DFT results

gas-phase dissociative electron attachment e⁻ + GeMe3(OH) → GeMe3⁻ + OH by r2SCAN-D4//ωB97X-D3(BJ) (remark: not checked against measurements) → thermodynamic energy threshold E_thr at 0 K 3.27 eV
e + AsO2I → I + AsO2+ + 2e (dissociative ionization, gas phase) by CCSD(T)//ωB97X-D3(BJ) (remark: not checked against measurements) → thermodynamic energy threshold E_thr at 0 K 12.22 eV
the gas-phase ion-pair formation e⁻ + (CF3)2CHOH → (CF3)2COH⁺ + H⁻ + e⁻, parent molecule: hexafluoroisopropanol by r2SCAN-D4//ωB97X-D3(BJ) (remark: not checked against measurements) → thermodynamic energy threshold E_thr at 0 K 11.94 eV
gas-phase DEA reaction BHI + e⁻ → BH + I⁻ by B2GP-PLYP-D3(BJ)//ωB97X-D3(BJ) (remark: not checked against measurements) → thermodynamic energy threshold E_thr at 0 K -0.02 eV